First-principles data

W3MoS4Te4 [Cm], freestanding sheet, 2-layer
functional: SOGGA
E_vac − E_VBM: 5.0 eV

Nb3W4Mo [P4mm]
functional: PBEsol
average DOS within approximately ±0.2 eV of the Fermi level: 0.561 states/eV per atom
Voigt–Reuss–Hill shear modulus: 100.3 GPa
VRH Young's modulus: 266.4 GPa
elastic stiffness c11: 435.2 GPa
elastic stiffness c12: 177.8 GPa
elastic stiffness c13: 170.6 GPa

Sc2Se [P-3m1], substitutional I impurity at the Se site, 1-in-9 replacement
functional: WC
average DOS within approximately ±0.4 eV of the Fermi level: 1.169 states/eV per atom

CsAlSe2 [C2/c], (100)-oriented surface, slab thickness = 10.6 Å
functional: r2SCAN
E_vac − E_VBM: 4.9 eV

NbMn8Ru3 [P3m1], neutral Nb antisite on the Mn site (site 1 of 4), 36-atom cell, μ_i = μ_i(pure element)
functional: r2SCAN
defect formation enthalpy ΔH_f: 0.9 eV

TiFePt2 [P4/mmm]
functional: PBEsol
remark: doubtful
average DOS within approximately ±0.4 eV of the Fermi level: 0.555 states/eV per atom
spin polarisation near the Fermi level: -73.64 %
maximum local spin moment: 2.283 Bohr magnetons

Ba3La4O9 [R3], substitutional Lu impurity at the La site (site 4 of 4), 1-in-8 replacement
functional: HSE06
unit cell dimension a: 6.298 Å
c: 26.79 Å
average of the 6 shortest interatomic distances from the doping site: 2.252 Å
change in average atomic volume: -2.401 %

MgZn2HgSTe3 [Pm]
functional: HSE06
computed band gap: 1.1 eV

Ag2CuIn4 [C2/m], (110)-oriented surface, slab thickness = 8.1 Å
functional: r2SCAN+SOC
average DOS within approximately ±0.2 eV of the Fermi level: 0.468 states/eV per atom

Mo3VS6Se2 [Cm], neutral native vanadium interstitial, 24-site supercell
functional: rVV10
spin polarisation near the Fermi level: 7.34 %
total spin magnetic moment of the cell: 2.638 Bohr magnetons
maximum local spin moment: 1.884 Bohr magnetons

TiTa2NbC4 [I-4m2], (100)-oriented surface, slab thickness = 8.8 Å
functional: PBEsol
electron work function: 3.7 eV

Rh2Ni3 [Immm], (001)-oriented surface, slab thickness = 19.2 Å
functional: WC
remark: doubtful: it includes the strain energy of another functional's geometry
surface formation energy: 2.7 J m⁻²

FePtCu2 [I-4m2], (100) surface, 5.5 Å film
functional: r2SCAN
magnetic moment: 0.9 μ_B/atom

IrNiSi4 [R-3m], Ge substituting for Si (4-fold site), 1 in 16
functional: rev-vdW-DF2
average DOS within approximately ±0.4 eV of the Fermi level: 0.263 states/eV per atom

CsInBr3 [R-3], substitutional Ge impurity at the In site (site 1 of 2), 1-in-6 replacement
functional: PBEsol
remark: doubtful: the moment doesn't fit the electron count, so bands are partly filled on this k-mesh
total spin magnetic moment of the cell: 0.513 Bohr magnetons
maximum local spin moment: 0.053 Bohr magnetons

Zr3WN6 [Cmc21], neutral W interstitial, 40-atom cell
functional: PBEsol
maximum change in position of a host atom: 0.657 Å